Computed values

crystal, symmetry, method, formation energy [eV/atom]
BaMgSi₂, "Pnma, #62", DFT (r2SCAN), -0.42
K₂Pd₂Te₄U, "C2/m, #12", r2SCAN+rVV10, -0.90
GeSe₂Th₃, "Immm, #71", r2SCAN+rVV10, -1.53
rock-salt RaS, -, r2SCAN+rVV10, -2.29